First-principles data

BaAgAu4In2 (R-3m) | r2SCAN | shear elastic modulus 12.0 GPa | Young's modulus 34.0 GPa | transverse contraction ratio 0.41 | density 11.3 g/cm³ | bulk modulus −V(∂P/∂V) 64.7 GPa | universal anisotropic index 14
GaV2Te4 (C2/m) | r²SCAN+rVV10 | K0 46 GPa
Sr2ZnSn3 (Cm) | r2SCAN | volume 31 Å³/atom
Ba3GdInS6 (R-3c) | r²SCAN+rVV10 | magnetization 0.28 T
V4Ga5Al (P4/m) | r2SCAN | mean atoms-in-molecules (AIM) basin volume for V 12.2 Å³ | mean atoms-in-molecules (AIM) basin volume for Ga 16.8 Å³ | mean atoms-in-molecules (AIM) basin volume for Al 11.0 Å³
ScCo5P3 (Pnma) | r2SCAN | formation energy per atom -0.8 eV atom⁻¹
Cs3SbF6 (R3) | r2SCAN | E(VB) − E(VB−1) 2.11 eV
K2PdBr4F2 (C2/m) | r²SCAN+rVV10 | F 2p orbital occupancy per atom 5.6 | centre of gravity of the occupied F 2p states with respect to the top of the valence band -3.25 eV
La4PdSn8 (Pmm2) | r2SCAN | Pd–Sn nearest-neighbor distance 2.62 Å | shortest Sn–Sn bond length 2.90 Å | La–Sn nearest-neighbor distance 3.32 Å
LaRh5Sn2 (Immm), 119Sn Mössbauer spectrum | r2SCAN | Sn Mössbauer isomer shift with respect to CaSnO3 or SnO2 1.63 mm/s | quadrupolar splitting for Sn -0.85 mm/s | Vzz at the Sn nucleus 10.2 ×10²¹ V/m² | asymmetry parameter of the electric field gradient at Sn 0.17
LiTlCo2F8 (Cmmm) | r²SCAN+U | hole effective mass along the a axis 33 m_e | hole effective mass along c 44 m_e
Sr5La3Mn4W4O24 (P1) | r²SCAN+U | Nv at 300 K 3.9e+20 per cm³ | separation of the two highest valence bands in the VBM spin channel 0.03 eV | E_VBM − E_VBM(opposite spin) 0.44 eV
Hf4CN3 (Pm-3m) | r2SCAN | K0 275 GPa
Na2TbPuTe4 (P2/m) | r²SCAN+rVV10 | volume 32 Å³/atom
Ti2Rh3Sn2 (R3m) | r2SCAN | volume 17 Å³/atom
Cs2NiRh2Se4 (Fmmm) | r²SCAN+rVV10 | hole effective mass along the a axis 4.2 m_e | effective mass of holes in the b direction 10 m_e | hole effective mass along c 22 m_e